Simulation summary

| Compound | Space group | System | Functional | Calculated energy band gap [eV] |
|---|---|---|---|---|
| stannite SnCdCu₂Te₄ | - | +3% [100] uniaxial strain | vdW-DF-cx | 0.00 |
| AgPdF₄ | C2/m | - | GGA-PBEsol | 0.00 |